{"compound": "hydroxylated monoclinic HfO2(-111), with 2.3 terminal OH and 2.3 bridging OH per nm²", "system": "reaction O-H* + Ir(acac)3 → O-Ir(acac)2* + Hacac (first ligand exchange), 1.31 nm² cell", "method": "rev-vdW-DF2//r2SCAN+rVV10", "remark": "not checked against measurements; a structure isn't fully relaxed; that state lies past the path's highest saddle", "E_ads before reaction (negative = bound) [eV]": -1.66}
{"compound": "gas-phase ion-pair formation e⁻ + Hf(NMe2)2(OiPr) → Hf(NMe2)2⁺ + OiPr⁻ + e⁻", "method": "B2GP-PLYP-D3(BJ)//ωB97X-D3(BJ)", "remark": "not checked against measurements", "minimum energy thermochemically required for the reaction at 0 K [eV]": 9.06}
{"compound": "clean Co(0001) surface", "system": "Mo atom (in Cl3MoO; bonded to O and 3 Cl, and to Co of the surface) of the adsorbed product of the step MoOCl4 → MoOCl3* + Cl*, coverage 1.19 × 10¹⁴ cm⁻²", "method": "r2SCAN ΔSCF on r2SCAN+rVV10 geometries", "remark": "its lab check passed, but had no case like this; its calibration, in a metal, may not carry over; the product may have lower forms; about the mean of a spin-split line; less sure for a transition metal in a compound", "binding energy of the Mo 3d5/2 photoemission line (zero at the Fermi level, calibrated using one measured line) [eV]": 228.55}
{"compound": "the reaction Rh(Me-amd)(CO)2(g) → Rh(s) + 11/4 C(s) + CO2(g) + N2(g) + 9/4 CH4(g)", "system": "Me-amd: N,N'-dimethylacetamidinate", "method": "optB88-vdW//rev-vdW-DF2", "remark": "this method missed its lab check, putting depositions too far uphill", "reaction energy (electronic) [eV]": -2.78, "reaction free energy ΔG(T = 200 °C, p_i = 1 bar for each gas) [eV]": -4.74, "reaction free energy ΔG(T = 300 °C, p_i = 1 bar for each gas) [eV]": -5.10, "reaction free energy ΔG(T = 400 °C, p_i = 1 bar for each gas) [eV]": -5.45}
{"compound": "antipolar orthorhombic Hf0.5Zr0.5O2 (space group Pbca) with substitutional yttrium at 6.25% of cation sites, charge-compensating vacancies at 1.56% of O sites and uncompensated vacancies at another 1.56% of O sites", "system": "zero pressure, one Hf15Zr15Y2O62 SQS", "method": "r2SCAN+rVV10", "unit-cell volume per cation site [Å3]": 33.55}
{"compound": "HfZrO4", "space_group": "Pc", "system": "Al on Hf's site next to F on O's site, polar orthorhombic phase, Hf and Zr in alternate (001) planes, charge 0, on the O site with 2 Hf at 2.04 to 2.13 Å and 1 Zr at 2.17 Å", "method": "r2SCAN", "Bader charge on a single O atom at 2.9 Å from the defect centre, the higher of 2 distinct values there [e]": -1.31, "atoms-in-molecules (AIM) charge of one zirconium atom 3.2 Å from the defect's center [e]": 2.67, "atoms-in-molecules (AIM) charge of one hafnium atom 3.2 Å from the defect's center [e]": 2.65, "atoms-in-molecules (AIM) charge of one oxygen atom 3.2 Å from the defect's center [e]": -1.31, "atoms-in-molecules (AIM) charge of one oxygen atom 3.3 Å from the defect's center [e]": -1.32, "atoms-in-molecules (AIM) charge of one oxygen atom 3.4 Å from the defect's center [e]": -1.34}
{"compound": "reaction MnO(g) → Mn(g) + O(g)", "method": "ωB97M-V//ωB97X-D3(BJ)", "remark": "not checked against measurements", "bond strength (BDE, 0 K) [eV]": 3.50}
{"compound": "hydroxylated β-Ga2O3(010) (starting terminal/bridging OH = 5.8/5.8 nm⁻²) with Br substituting for OH at a coverage of 2.9 Br nm⁻²", "system": "reaction OH(surface) + 1/2 Br2(g) → Br(surface) + 1/2 O2(g) + 1/2 H2(g), lateral cell area of 1.37 nm²", "method": "RPBE//r2SCAN+rVV10", "remark": "not checked against measurements", "cumulative average reaction energy up to this coverage, starting from zero [eV]": 1.31}
{"compound": "F_i in a-Ga-Zn-O (Ga:Zn = 2:1)", "system": "site where it relaxes to a fluoride ion in the -1 charge state, F coordinated to Ga (1.91 Å) and Zn (1.96 Å), Fermi level at the CBM, relative to ½F2", "method": "HSE06 (relaxed in HSE06)", "remark": "a learned potential made the glass; not checked against measurements; one site in one model", "formation energy at charge -1 [eV]": -3.22}
{"compound": "gas-phase reaction SiMe3(NHiPr) → SiMe3(NH2) + propene", "method": "ωB97M-V//PBE0-D3(BJ)", "remark": "not checked against measurements", "H_TS − H_reactants at 298 K, single step [kJ mol⁻¹]": 286.0, "ΔG‡ (298 K, 1 bar), one step [kJ mol⁻¹]": 288, "ΔG‡ (500 K, 1 bar), one step [kJ mol⁻¹]": 289, "ΔG‡ (700 K, 1 bar), one step [kJ mol⁻¹]": 291}
{"compound": "alpha-quartz SiO2", "space_group": "P3221", "system": "Mg on Si's site next to a vacancy of O, charge 0, atom: Mg with 3 O at 1.82 to 1.84 Å, part of the defect", "method": "r2SCAN ΔSCF", "remark": "such values missed their lab check, which had only other elements; the frozen core may make Mg's shifts 10 to 20% too large", "final-state contribution to the Mg 2p core-level shift relative to Mg on the Si site in charge state -2 [eV]": 0.17}
{"compound": "Al2Sc", "space_group": "Fd-3m, cubic", "system": "native aluminum interstitial (Al_i)", "method": "r2SCAN", "remark": "not checked against measurements; a lower path may exist", "migration volume [Å3]": 1.2, "attempt frequency from Vineyard theory [THz]": 4.2, "magnitude of the unstable-mode frequency at the saddle point [THz]": 1.0}
{"compound": "clean Ru(0001) surface", "system": "loss peak (mostly the C-H stretch of CH3 bonded to N; the highest in wavenumber of 3 such) in the infrared difference spectrum (after less before, reacting groups only, field normal to the surface, 20 cm-1 line width) of the step NMe2* + H* → HNMe2 (earlier: HNMe2 dissociates at a bond to H), lateral cell size 1.0 nm²", "method": "r2SCAN+rVV10", "remark": "such values missed their lab check in r2SCAN+rVV10; the product may have lower forms", "ν̃_harm [cm-1]": 2982}
{"compound": "Ge(001) 2×1 surface without co-adsorbates", "system": "reaction H* + Cl* → HCl(g) (recombinative desorption) at the two atoms of one dimer (Ge-H and Sn-Cl), 2.56 nm² slab cell", "method": "HSE06-D3(BJ)//r2SCAN+rVV10", "remark": "not checked against measurements; the reference surface relaxed to a lower form", "overall reaction energy, products separated [eV]": 1.72, "reaction energy to the adsorbed products, before desorption [eV]": 1.48, "desorption energy of the volatile product [eV]": 0.24}
{"compound": "InGaZnO4 (amorphous, low density, 5.53 g/cm³)", "system": "O atom (bonded to 1 In, 1 Ga and 1 Zn; 3.42 Å from the defect) at an O vacancy (charge 0; the missing O was bonded to 1 Ga and 3 Zn; nearest metals Zn at 1.7 Å, Ga at 1.8 Å, Zn at 2.2 Å, Zn at 3.3 Å and Zn at 3.5 Å)", "method": "LAK on r2SCAN geometries", "remark": "such values missed their lab check; a learned potential made the glass", "¹⁷O QCC (C_Q) [MHz]": 4.31}
{"compound": "dissociation of gaseous Rh(CO)2(NO) into Rh(CO)2 and NO", "method": "r2SCAN-D4//ωB97X-D3(BJ)", "remark": "not checked against measurements", "bond strength (BDE, 0 K) [eV]": 2.32}
{"compound": "gas-phase DI channel e⁻ + TaOF3 → 2e⁻ + TaOF2⁺ + F", "method": "r2SCAN-D4//ωB97X-D3(BJ)", "remark": "not checked against measurements", "minimum energy thermochemically required for the reaction at 0 K [eV]": 15.55}
{"compound": "gaseous tetrakis(diethylamido)zirconium (Zr(NEt2)4)", "system": "N atom (bonded to 2 C and Zr; one of 4 alike), free molecule", "method": "PBEsol ΔSCF on r2SCAN+rVV10 geometries", "remark": "its lab check passed, but lacked some of these elements", "N 1s CEBE (vs. vacuum, calibrated to one measured line) [eV]": 402.67, "N 1s binding energy shift relative to N bonded to 3 H in gas-phase NH3 [eV]": -2.85}
{"compound": "clean Mo(110) surface", "system": "C atom (bonded to 2 C, and to 3 Mo of the surface; one of 2 alike) of intact adsorbed 3-hexyne, coverage 0.89 × 10¹⁴ cm⁻²", "method": "PBEsol ΔSCF on r2SCAN+rVV10 geometries", "remark": "its lab check passed, but had no case like this", "binding energy of the C 1s photoemission line (zero at the Fermi level, calibrated using one measured line) [eV]": 284.08}
{"compound": "gas-phase reaction MoO2Br2 + Si(NH2)(OSiH3)3 → MoO2(NH2)Br + SiBr(OSiH3)3", "system": "second reactant: a molecular model of an amino group on oxide; surface modeled: silicon oxynitride", "method": "ωB97X-D3(BJ)", "remark": "another of the model's groups binds in the highest saddle, which may lie too low", "entropy of activation at 298 K and 1 bar (singlet pathway, from separated reactants) [J/(mol K)]": -256.2, "zero-point energy correction to the activation enthalpy from separated reactants (singlet pathway) [kJ mol⁻¹]": 12.9}
{"compound": "OH-terminated m-ZrO2(-111) (4.5 bridging OH nm⁻²)", "system": "surface Zr atom (bonded to 6 O, and to S of the adsorbate; 1.2 Å below the adsorbate-free surface's top heavy atom) beside reacted PhSH (split into C6H5S (on Zr) and H (on O)), coverage 0.75 × 10¹⁴ cm⁻²", "method": "r2SCAN ΔSCF on r2SCAN+rVV10 geometries", "remark": "its lab check passed, but had no case like this; its calibration, in a metal, may not carry over; other products may be lower; less sure for a transition metal in a compound", "Zr 3d5/2 binding energy (referenced to the vacuum level of the adsorbate-free surface, calibrated to one measured line) [eV]": 186.09}
{"compound": "Sc-doped rocksalt AlN with 58.3% of the cation sites substituted", "system": "zero pressure, one Sc28Al20N48 SQS", "method": "HSE06 on r2SCAN+rVV10 geometries", "remark": "this method missed its lab check", "calculated band-gap energy (counting any defect levels) [eV]": 1.76}
{"compound": "amorphous InGaZnO_x (In/Ga/Zn molar ratio 1/2/1)", "system": "Ga atom (bonded to 4 O; 3.39 Å from the defect) at interstitial H (charge -1; as H on metal; nearest metals Ga at 1.7 Å, Zn at 1.7 Å, Ga at 2.5 Å, Zn at 2.7 Å and Ga at 3.0 Å)", "method": "r2SCAN", "remark": "not checked against measurements; a learned potential made the glass; usually not the lowest form at this charge; includes a lasting rearrangement of the glass; without the cell's charged background, about 0.2 eV higher per unit of positive charge; with the core hole its sign may differ", "Ga 1s binding energy shift without final-state effects, relative to the Ga average in the defect-free film [eV]": 0.14, "initial-state ΔBE(Ga 1s) vs. the same atom without the defect [eV]": 0.28}
{"compound": "SiHCl2 on Si-terminated tetragonal MoSi2(112)", "method": "rev-vdW-DF2", "remark": "some starts fell apart, so it may be short-lived", "adsorbate net charge from Bader charge analysis [e]": -0.19, "work function change upon adsorption at one adsorbate per 1.24 nm² [eV]": 0.30, "highest harmonic wavenumber of the adsorbate [cm-1]": 2145}
{"compound": "diamond cubic Si", "space_group": "Fd-3m", "system": "interstitial Ag, in the growth that favours it most, with chemical potentials relative to the elements of 0 eV for Ag", "method": "r2SCAN with HSE06 band edges + a hydrogenic model with r2SCAN's band mass", "remark": "a lower state may be missing; not checked against measurements", "formation energy at the VBM for charge state 0 [eV]": 2.97}
{"compound": "splitting of chemisorbed SiClI into adsorbed SiCl and an iodine adatom on Si-terminated NbSi2(10-12)", "method": "RPBE//rev-vdW-DF2", "remark": "not checked against measurements", "Δ_rE for separately adsorbed species [eV]": -0.95}
{"compound": "titanium disilicide", "space_group": "Fddd, orthorhombic", "system": "unsupported (111) film with a thickness of 1.98 nm, made, axes a, b, c in order of increasing length, 32 layers of atoms, two Si-terminated surfaces each truncated 0.28 Å above the next Si layer, T = 300 K, J ∥ [1-10], using atomic-sphere projection weights", "method": "r2SCAN", "remark": "partly reconstructed from the ideal cut", "proportion of the total ballistic conductance G_bal in atomic plane 7 from the top (a plane of silicon) [%]": 0.7, "proportion of the total ballistic conductance G_bal in atomic plane 8 from the top (a plane of silicon) [%]": 0.8, "proportion of the total ballistic conductance G_bal in atomic plane 9 from the top (a plane of silicon) [%]": 0.8, "proportion of the total ballistic conductance G_bal in atomic plane 10 from the top (a plane of titanium) [%]": 7.0, "proportion of the total ballistic conductance G_bal in atomic plane 11 from the top (a plane of titanium) [%]": 6.5, "proportion of the total ballistic conductance G_bal in atomic plane 12 from the top (a plane of silicon) [%]": 0.7}
{"compound": "clean W(110) surface", "system": "C atom (in C6H5S; bonded to H and 2 C, and to 2 W of the surface) of reacted PhSH (split into C6H5S (on W) and H (on W)), coverage 0.88 × 10¹⁴ cm⁻²", "method": "r2SCAN on r2SCAN+rVV10 geometries", "remark": "other products may be lower", "net Bader charge of the carbon atom in the ground state [e]": -0.32, "C Bader charge (core-hole state, incl. hole charge) [e]": -1.22, "increase in the adsorbate's Bader electron population with the core hole (an overestimate of the charge transfer)": 0.82}
{"compound": "amorphous In-Ga oxide (In:Ga = 3:1)", "system": "O atom (bonded to 4 In; to 3 In without the defect; 3.30 Å from the defect) at interstitial H (charge +1; as a hydroxyl; nearest metals In at 2.7 Å, In at 2.8 Å, In at 2.8 Å, Ga at 3.0 Å and In at 3.2 Å)", "method": "LAK on r2SCAN geometries", "remark": "such values missed their lab check; a learned potential made the glass; includes a lasting rearrangement of the glass", "¹⁷O QCC (C_Q) [MHz]": 2.49}
{"compound": "iridium", "space_group": "Fm-3m, cubic", "system": "unsupported (110) film with a thickness of 0.95 nm, made, thickness of 7 atomic planes", "method": "r2SCAN", "remark": "not checked against measurements", "per-atom excess energy E_exc vs. bulk (0 K) [eV per atom]": 0.587, "effective surface energy γ_eff at 0 K (excess energy per nominal area) [J m⁻²]": 3.14}
{"compound": "amorphous InGaZnO_x (In/Ga/Zn molar ratio 5/1/3)", "system": "O atom (bonded to 2 In and 1 Ga; 2.67 Å from the defect) at an O vacancy holding two H (charge +2; as one H on metal and a hydroxyl; the missing O was bonded to 3 In and 1 Ga; nearest metals Ga at 1.8 Å, In at 2.3 Å, In at 2.3 Å, In at 2.3 Å and In at 3.5 Å)", "method": "r2SCAN", "remark": "such values missed their lab check; a learned potential made the glass", "¹⁷O QCC (C_Q) [MHz]": 4.95, "asymmetry η_Q of the quadrupole coupling tensor": 0.51}
{"compound": "Ta in place of one Si atom 3.0 Å below the Si-terminated NiSi2(111) surface", "method": "rev-vdW-DF2", "remark": "this method missed its lab check on pure metals", "substitution energy E_sub (Ta on the Si site, elemental solid reference states) [eV]": 0.55, "E_segr from a like site at 4.6 Å depth to this site (negative if exothermic) [eV]": -0.23}